Computed values

r2SCAN+rVV10 run on clean Si(001)-2×1, reaction AsH2C(CH3)3(g) → AsHC(CH3)3* + H* (dissociative adsorption) at the two atoms of one dimer (bare Si and bare Si), 2.36 nm² cell finished: zero-point correction to the activation barrier (from the adsorbed state) = -0.08 eV, zero-point correction to the transition-state energy (relative to the separated reactants) = -0.05 eV, zero-point correction to the adsorption energy before reaction = 0.03 eV, zero-point correction to the reaction energy (from the separated reactants to the product) = 0.03 eV
ωB97M-V/SMD//B3LYP-D4 with 12 explicit outer waters run on complexation of aqueous [Ti(OH)4(H2O)2] by C7H6O2 to form [Ti(C7H5O2)(OH)3(H2O)2] with loss of H2O, ligand, in any protonation state: benzoate (remark: not checked against measurements, and ωB97M-V/SMD's mean absolute error on binding constants is 1.8 log units) finished: log10 of the equilibrium constant at 25 °C = 7.6, standard Gibbs energy of reaction at 25 °C = -43.3 kJ/mol
scalar-relativistic ωB97M-V run on free pair of neutral selenium and tungsten atoms, lowest electronic state found, relative to the separate atoms (remark: not checked against measurements; lacks spin-orbit coupling, which matters here) finished: interaction energy (1.6 Å apart) = 9.348 eV, interaction energy (1.8 Å apart) = 0.207 eV, interaction energy (2 Å apart) = -3.102 eV, interaction energy (2.2 Å apart) = -3.711 eV
r2SCAN+rVV10 run on anatase TiO2(001) with 4.7 terminal OH nm⁻², after F substitution of 3.1 OH nm⁻², reaction OH(surface) + HF(g) → F(surface) + H2O(g), 1.28 nm² cell (remark: not checked against measurements; a rebuilt layer, which a real surface needn't reach) finished: mean reaction energy (from zero up to this coverage) = -0.39 eV, mean reaction energy (from 1.6 per nm² up to this coverage) = -0.36 eV
RPBE//rev-vdW-DF2 run on reaction Ni(EtCp)* → Ni(cyclo[C(CHCH3)CHCHCHCH])* + H* on Ni(111) (remark: this method puts whole depositions too far uphill) finished: reaction energy (each species adsorbed separately) = 0.92 eV
DFT (PBEsol) run on Al (fcc) sigma-9 (221)[1-10] symmetric tilt boundary containing Cd, one solute atom per 0.96 nm² (remark: only its sign in r2SCAN was checked against measurements) finished: Rice-Wang change in the work of separation per solute atom (negative if embrittling) (solute at its most stable site on either fracture surface) = -0.48 eV
PBEsol at r2SCAN's lattice run on beta-trisilicon tetranitride, complex formed by a Si-on-N antisite and a B-on-Si substitution, charge +2, C1 symmetry finished: mean distance from B to 2 N neighbours (for the defect's B) = 1.453 Å
HSE06 hybrid DFT run on zinc-blende Si0.5Ge0.5, complex formed by the H interstitial and a C-on-Si substitution, an ordered alloy, charge 0, spin 1/2, about C3v symmetry, nucleus: Ge with 4 Si at 2.40 to 2.41 Å, 3.92 Å from the atom with the most spin, mean of 6 alike finished: net spin on the atom (in its Voronoi cell) = 0.004 electrons, net s spin on the atom (in its PAW sphere) = 0.001 electrons, net p spin on the atom (in its PAW sphere) = 0.001 electrons
r2SCAN meta-GGA run on diffusion of the Ni vacancy along the (011) twin boundary in MnP-type NiSi (remark: not checked against measurements) finished: segregation energy from the same defect in bulk NiSi (negative if bound) = -0.24 eV
r2SCAN meta-GGA run on InGaZnO4 in the amorphous phase, O atom (bonded to 1 In, 1 Ga and 2 Zn; 2.88 Å from the defect) at an O vacancy holding two H (charge 0; as two H on metals; the missing O was bonded to 1 Ga and 2 Zn; nearest metals Zn at 1.5 Å, Zn at 2.7 Å, Zn at 2.8 Å, Zn at 3.5 Å and Ga at 3.5 Å) (remark: not checked against measurements; a learned potential made the glass; the structure isn't a minimum in HSE06; includes a lasting rearrangement of the glass; with the core hole its sign may differ) finished: initial-state O 1s binding-energy shift (relative to its element's mean in the defect-free film) = -0.34 eV, initial-state O 1s binding-energy shift (relative to the same atom without the defect) = -0.53 eV
LAK on r2SCAN geometries run on non-crystalline In-Zn oxide of metal composition In:Zn = 2:1, H atom (neighbours In at 1.92 Å (which has 4 O), In at 2.02 Å (4 O); nearest O at 2.67 and 2.75 Å) at an O vacancy holding one H (charge -1; as H on metal; the missing O was bonded to 3 In; nearest metals In at 2.0 Å, In at 2.0 Å, In at 2.2 Å, In at 3.3 Å and In at 3.8 Å) (remark: such values missed their lab check, which had only other elements; a learned potential made the glass; the structure isn't a minimum in HSE06; it may ionize in a larger cell; metals trap two of the electrons, and in HSE06 such forms are almost never as stable as charge +1; includes a lasting rearrangement of the glass) finished: quadrupole coupling C_Q of ²H = 0.059 MHz, field-gradient asymmetry η = 0.11
rev-vdW-DF2 run on H transfer from adsorbed H2O to adsorbed acac, giving Hacac* + OH*, on Pt(111), Hacac: acetylacetone (enol), acac: acetylacetonate finished: O-H distance in the transition state (breaking bond) = 1.23 Å, O-H distance in the transition state (forming bond) = 1.21 Å, magnitude of the transition state's imaginary frequency (rigid slab) = 795 cm-1, net Bader charge on the adsorbate in the transition state = -0.26 e, zero-point correction to the forward barrier = -0.09 eV
HSE06 hybrid DFT run on quartz (silicon(IV) oxide) [No. 154], Ag-on-Si substitution, charge 0, spin 1/2, about C2 symmetry, nucleus: O with 1 Si at 1.61 Å and 1 Ag at 1.89 Å, 2.83 Å from the atom with the most spin, mean of 2 alike (remark: HSE06, which gave the structure, may spread the hole too far) finished: principal ¹⁷O hyperfine value (smallest in size) = 6.99 MHz, principal ¹⁷O hyperfine value (middle in size) = -19.3 MHz, principal ¹⁷O hyperfine value (largest in size) = -26.6 MHz, core-polarization part of the isotropic ¹⁷O hyperfine coupling = -5.74 MHz
HSE06 hybrid DFT run on an O vacancy with added 2 F near the interface of amorphous Al2O3 on amorphous InGaZnO4, 1.2 Å into the amorphous Al2O3 from interface 1 (remark: one site in one model; shallow levels aren't counted) finished: stable charge across the gap of amorphous InGaZnO4 = 0.00 e
r2SCAN+rVV10 run on ZrO2 (polar orthorhombic Pca2₁) doped with Al on 6.25% of the cation sublattice and charge-balanced by vacancies on 1.56% of O sites, (111) film at 0% biaxial strain, one quasi-random Zr30Al2O63 cell, single domain, axis 1 the long one and 3 along the polarization as counted from fluorite (remark: not checked against measurements; functionals disagree widely) finished: piezoelectric constant d33,f of a clamped film (along its normal) = -3.59 pm/V
CCSD(T) with measured sublimation enthalpies and rev-vdW-DF2's formation energy of the solid run on reaction 2 Ru(chd)(CO)3(g) + 9 SiH2Cl2(g) → Ru2Si3(s) + 2 C6H6(g) + 6 SiHCl3(g) + 6 CO(g) + 8 H2(g), chd: 1,3-cyclohexadiene finished: reaction enthalpy at 298 K = -0.93 eV
LAK on r2SCAN geometries run on non-crystalline Ga-Zn oxide of metal composition Ga:Zn = 1:5, Zn atom (bonded to 4 O; 3.57 Å from the defect) at an O vacancy (charge +2; the missing O was bonded to 4 Zn; nearest metals Zn at 1.9 Å, Zn at 2.4 Å, Zn at 2.7 Å, Zn at 2.8 Å and Ga at 3.1 Å) (remark: such values missed their lab check; a learned potential made the glass; includes a lasting rearrangement of the glass) finished: quadrupole coupling C_Q of ⁶⁷Zn = 13.9 MHz
ωB97X-D3(BJ) run on gaseous WOI, name: iodooxotungsten finished: Hirshfeld charge on the W atom = 0.45 e, Hirshfeld charge on the O atom = -0.32 e, Hirshfeld charge on the I atom = -0.14 e, Hirshfeld spin population on the W atom = 2.92, Hirshfeld spin population on the O atom = -0.01, Hirshfeld spin population on the I atom = 0.09
HSE06 hybrid DFT run on the Σ11 (113)[1-10] symmetric tilt grain boundary in diamond-cubic C (remark: not checked against measurements) finished: work of separation = 8.55 J/m²
a collision-limit estimate on ωB97M(2)//PBE0-D3(BJ) run on gas-phase reaction Ir(iPr-amd)(cod) → Ir(iPr-amd) + cod, cod: 1,5-cyclooctadiene, iPr-amd: N,N'-diisopropylacetamidinato (remark: not checked against measurements) finished: log10 of an upper bound on the high-pressure rate constant in s⁻¹ (200 °C) = -33.4, log10 of an upper bound on the high-pressure rate constant in s⁻¹ (300 °C) = -23.8, log10 of an upper bound on the high-pressure rate constant in s⁻¹ (400 °C) = -17.1
ωB97M-V//ωB97X-D3(BJ) run on InH2(NH3)⁺ formation from gas-phase InH3(NH3) (e⁻ + InH3(NH3) → InH2(NH3)⁺ + H + 2e⁻) (remark: not checked against measurements) finished: thermochemical threshold energy at 0 K = 8.78 eV
DFT (PBEsol) run on polar orthorhombic (Pca21) ZrO2 with Ge on 6.25% of the cation sites, clamped to the polar phase's (001) plane at -1% biaxial strain, in its own lowest orientation, one quasi-random Zr30Ge2O64 cell (remark: not checked against measurements) finished: shortest edge of the pseudocubic cell = 4.982 Å, middle edge of the pseudocubic cell = 5.091 Å, longest edge of the pseudocubic cell = 5.226 Å
r2SCAN-D4//ωB97X-D3(BJ) run on gas-phase dissociation MeNH2 → NHMe + H, parent molecule: methylamine (remark: not checked against measurements) finished: bond dissociation energy at 0 K = 3.97 eV
PBE0-D3(BJ)/SMD//B3LYP-D4 run on OH⁻-mediated Si–O bond scission in the SiO2 model cluster Si(OH)3-OSiH3 in water, 1 further explicit water, etchant at 1 mol/L, associative path (remark: this method missed its lab check; the change with temperature is unreliable; with so few waters the separated reactants lie too high, so the etchant seems too reactive) finished: log10 of the Eyring rate per bond in s⁻¹ (80 °C, 1 mol/L of etchant) = 4.7